Calculated properties

Y<sub>5</sub>Rh<sub>2</sub>Sn (Fmmm), neutral Y monovacancy (site 2 of 3), 32-atom supercell, elemental reference states
functional: PET-OMAD-S (machine-learned potential)
defect formation enthalpy ΔH<sub>f</sub>: 2.28 eV

ordered W<sub>0.4</sub>Mo<sub>0.6</sub>Se<sub>2</sub>, Te incorporated on the Se sublattice (site 2 of 5) in a sheet, 1-in-20 replacement
functional: HISS
remark: doubtful
electron affinity (EA): 3.68 eV

Zn<sub>2</sub>Lu<sub>2</sub>AlGaSe<sub>2</sub>Te<sub>6</sub> (P1)
functional: SevenNet-l3i5 (machine-learned potential)
speed of sound (shear waves, polycrystal): 1.492 km s⁻¹
elastic Debye temperature θ<sub>D</sub>: 154.6 K

SrAu<sub>2</sub>Al<sub>2</sub> (I4/mmm)
functional: DFT-r2SCAN
DOS within ~0.2 eV of E<sub>F</sub>: 0.469 states/eV per atom

ordered AlP<sub>0.4</sub>As<sub>0.6</sub>(1 0 0) surface (C2), 4.4-Å-thick slab
functional: PET-MAD-S 1.6 (machine-learned potential)
specific surface energy: 1.62 J m-2

Hf<sub>3</sub>TiCr<sub>2</sub>Si<sub>4</sub> (Amm2)
functional: DFT-PBEsol
DOS within ~0.4 eV of E<sub>F</sub>: 0.567 states/eV per atom
highest zone-center phonon frequency of the computed cell: 484.6 cm^-1

PuOF (P4/nmm)
functional: MS-B86bl
remark: doubtful
DOS within ~0.4 eV of E<sub>F</sub>: 1.407 states/eV per atom
degree of spin polarisation around E<sub>F</sub>: 100 %

Ca<sub>3</sub>N<sub>2</sub> (C2/m), Si incorporated on the N sublattice (site 2 of 3), 1-in-12 replacement
functional: DFT-HSE06
lattice parameter a: 14.55 Å
unit-cell edge length b: 3.965 Å
c-axis length: 10.07 Å
average bond length at the dopant site (7 nearest neighbors): 2.951 Å
change in cell volume per atom: 10.99 %